Calculated properties

With HSE06 on r2SCAN+rVV10 geometries, we obtain for a free-standing rutile (P42/mnm) TiO2(101) slab with 5 cation layers (zero adsorbate coverage) (remark: not checked against measurements) a γ_surf (mean of both faces) of 1.2 J/m^2 and a magnitude of the vacuum potential step across the slab of 0.01 eV.

With r2SCAN+rVV10, we obtain for SO2 adsorbed on the bare (111) facet of Cu (not dissociated, surface concentration 1.14E14 cm-2) an energy cost of deforming the surface to its adsorbed geometry of 0.14 eV, a molecular deformation energy on adsorption of 0.75 eV, an interaction energy of the deformed adsorbate and surface of -2.02 eV, a nonlocal dispersion component of E_ads of -0.30 eV, a ΔZPE of adsorption of 0.01 eV and a highest-frequency harmonic mode of the adsorbate of 928 cm⁻¹.

With optB88-vdW//rev-vdW-DF2, we obtain for the reaction SiBr* + H* → HBr* + Si* on Si-terminated tetragonal WSi2(112) (remark: the same calculation in rev-vdW-DF2 missed its lab check) a barrier height from the separately adsorbed reactants of 1.50 eV.

With DFT-r2SCAN, we obtain for aluminum nitride (P63mc) (B4 structure, biaxial tension with εxx = εyy and σzz = 0, z ⊥ (10-10)) an average biaxial true stress at 12% equibiaxial strain of 36.6 GPa, an average biaxial true stress at 14% equibiaxial strain of 39.3 GPa, an average biaxial true stress at 16% equibiaxial strain of 40.6 GPa, an average biaxial true stress at 18% equibiaxial strain of 40.6 GPa and an average biaxial true stress at 20% equibiaxial strain of 36.5 GPa.

Calculations on CH3NCH2 adsorbed on Ni(111) with rev-vdW-DF2 (remark: this method missed its lab check on binding energies) yield an adsorption free energy in the harmonic approximation at 200 °C and 10 Pa of -0.01 eV, an adsorption free energy in the harmonic approximation at 300 °C and 10 Pa of 0.26 eV and an adsorption free energy in the harmonic approximation at 400 °C and 10 Pa of 0.53 eV.

With optB88-vdW//r2SCAN+rVV10, we obtain for the reaction O-H* + MoCl5 → O-MoCl4* + HCl at a full inhibitor layer of pivalic acid (bound by tBuCOOH + OH* → C5H9O2* + H2O; 2.8 per nm²) on amorphous SiO2 with 4.1 OH per 100 Å² of surface (simulation cell cross-section 1.45 nm²) (remark: not checked against measurements; one patch of a glass that a learned potential made; the slab has a lower form) an ETS relative to the separated reactants of 0.76 eV, an activation barrier from the adsorbed state of 1.88 eV, an inhibitor-induced shift in transition-state energy (inhibited minus uninhibited surface, each at its best site) of 1.38 eV, a reaction energy from the separated reactants to the adsorbed products of -0.77 eV and an overall reaction energy, separated reactants to separated products of -0.45 eV.

With HSE06 on r2SCAN geometries, we obtain for a Zn atom (bonded to 4 O; 2.71 Å from the defect) at interstitial H (charge -1; as a hydroxyl; nearest metals In at 2.6 Å, Zn at 2.7 Å, In at 2.8 Å, Zn at 2.8 Å and Zn at 2.9 Å) in amorphous oxide of In and Zn in the atomic ratio 1:2 (remark: such values missed their lab check; a learned potential made the glass; metals trap two of the electrons, and in HSE06 such forms are almost never as stable as charge +1; includes a lasting rearrangement of the glass) a ⁶⁷Zn quadrupole coupling constant (C_Q) of 7.7 MHz.

With B2GP-PLYP-D3(BJ)//ωB97X-D3(BJ), we obtain for gaseous GaMe(SiMe3) (name: methyl(trimethylsilyl)gallium) (remark: not checked against measurements) a vertical ionization potential of 6.35 eV, an IP_ad of 5.41 eV, an EA_vert of 0.48 eV, an adiabatic EA of 1.03 eV and an anion vertical electron detachment energy (VEDE) of 1.46 eV.

With DFT-PBEsol, we obtain for the point defect Co_Si in titanium disilicide (Fddd) (lattice parameters ordered a < b < c) (remark: it's magnetic in only some functionals) a local magnetic moment of the Co defect atom, positive when parallel to the cell's total moment of 0.00 μB.

Calculations on pentatitanium trisilicide(0001) surface (P63/mcm) (outer planes as cut: Ti2/Ti3Si3/Ti2/Ti3Si3 at depths of 0.0/1.3/2.6/3.8 Å) with optB88-vdW//rev-vdW-DF2 (remark: not checked against measurements) yield a γ_surf (at mid-range chemical potentials) of 2.2 J/m^2.

Calculations on HfCl4 adsorbed on a full inhibitor layer of pyridine (bound by pyridine → C5H4N* + ½ H2; 4.7 per nm²), less one molecule per cell, on W (110), bare (simulation cell cross-section 1.48 nm²) with rev-vdW-DF2//r2SCAN+rVV10 (remark: not checked against measurements; the inhibitors move aside, over an unknown barrier) yield a non-dissociative adsorption energy (negative if bound) of -2.39 eV.

Calculations on a Ga atom (bonded to 4 O; to 5 O without the defect; 2.38 Å from the defect) at an O vacancy (charge 0; the missing O was bonded to 1 In and 2 Ga; nearest metals Ga at 1.7 Å, In at 1.9 Å, Ga at 2.4 Å, In at 3.3 Å and Ga at 3.4 Å) in amorphous InGaZnO4 (cooled at 3 K/ps) with LAK on r2SCAN geometries (remark: such values missed their lab check; a learned potential made the glass) yield a nuclear quadrupole coupling constant C_Q of ⁷¹Ga of -22.5 MHz.